Calculated properties

IrFeCl$_{6}$ [P$\bar{3}$1c, #163] / HSE06 / calculated smallest direct band-gap energy E$_{g}$,dir 2.03 eV / calculated fundamental gap including spin–orbit effects 1.81 eV